Compound	Case	Method	Remark	ΔE_diss(0 K) [eV]
bond breaking in a free BeO molecule to give neutral Be and O atoms	-	ωB97M-V//ωB97X-D3(BJ)	not checked against measurements	4.47
gas-phase dissociation HfCl(OMe)2 → Hf(OMe)2 + Cl	-	B2GP-PLYP-D3(BJ)//ωB97X-D3(BJ)	not checked against measurements	5.08
the gas-phase dissociation MoH2F2 → MoHF2 + H	-	B2GP-PLYP-D3(BJ)//ωB97X-D3(BJ)	not checked against measurements; a ground state's spin is unsure	2.52
gas-phase dissociation CH2Ph → Ph + CH2	parent molecule: benzyl radical	B2GP-PLYP-D3(BJ)//ωB97X-D3(BJ)	not checked against measurements; spin-contaminated	5.13
gas-phase dissociation AsCl2(NHtBu) → AsCl(NHtBu) + Cl	-	PBE0-D3(BJ)//ωB97X-D3(BJ)	not checked against measurements	3.33
gas-phase dissociation MgCp(NCO) → MgCp + NCO	-	ωB97M-V//ωB97X-D3(BJ)	not checked against measurements	4.92
gas-phase dissociation Zn(NMe2) → Zn + NMe2	-	r²SCAN-D4//ωB97X-D3(BJ)	not checked against measurements	0.43
gas-phase dissociation PCl2(NEtMe) → PCl2 + NEtMe	-	ωB97M-V//ωB97X-D3(BJ)	not checked against measurements	3.11
gas-phase dissociation CuH(vtms) → CuH + SiMe3(vinyl)	vtms: vinyltrimethylsilane	PBE0-D3(BJ)//ωB97X-D3(BJ)	not checked against measurements	1.26
SbH2 + Cl channel of gas-phase SbH2Cl dissociation	-	ωB97M-V//ωB97X-D3(BJ)	not checked against measurements	3.20
gas-phase dissociation TaMe2 → TaMe + CH3	-	ωB97M-V//ωB97X-D3(BJ)	not checked against measurements	3.05
gas-phase dissociation TiCpCl2 → TiCl2 + Cp	-	CCSD(T)//ωB97X-D3(BJ)	not checked against measurements	4.29
WCl3 + F channel of gas-phase WFCl3 dissociation	-	B2GP-PLYP-D3(BJ)//ωB97X-D3(BJ)	not checked against measurements	5.10
gas-phase dissociation Co(allyl)(CO)2 → Co(CO)2 + allyl	-	ωB97M-V//ωB97X-D3(BJ)	not checked against measurements	2.38
gas-phase dissociation GeCl2(NMe2) → GeCl2 + NMe2	-	B2GP-PLYP-D3(BJ)//ωB97X-D3(BJ)	not checked against measurements	1.31
the gas-phase dissociation SiBrI2 → SiI2 + Br	-	PBE0-D3(BJ)//ωB97X-D3(BJ)	not checked against measurements	2.45